Simulation summary

Formula  Space group  Method  Remark  ΔH_mix relative to TaNbC2 (P-6m2) and TaNbP2 (P-6m2) [meV/atom]
TaNbCP  P-6m2, hexagonal  GGA-PBEsol  doubtful: it includes the strain energy of another functional's geometry  355.2
Ta3Nb3CP5  R32, rhombohedral  PET-OMat-S (machine-learned potential)  doubtful: the cell and its end members may not have kept one structure  29.35